First-principles data

DFT-r2SCAN gives Ba3GaO4F [I4/mcm] a bulk modulus of 83 GPa.

DFT-r2SCAN gives Rb2Sr(SeO3)2 [R-3m] a hole mass (in the ab plane) of 11 m_e and a hole mass (along c) of 3.2 m_e.